DFT results

| compound | system | method | remark | log10(rate/s⁻¹) per free site from the gas at 1 Torr, 400 °C | log10(rate/s⁻¹) per free site from the gas at 1 Torr, 600 °C | log10(rate/s⁻¹) per free site from the gas at 1 Torr, 800 °C | log10(rate/s⁻¹) per free site from the gas at 1 Torr, 1000 °C |
|---|---|---|---|---|---|---|---|
| otherwise H-covered Si(001)-2×1 with rebonded SB steps | reaction SiHCl3(g) → SiCl3* + H* (dissociative adsorption) at two neighbouring rebonded atoms at a step's foot (bare Si and bare Si), 4.73 nm² cell | transition-state theory on RPBE//r²SCAN+rVV10 | r2SCAN+rVV10 missed its lab check on barriers | -0.3 | 0.2 | 0.6 | 0.9 |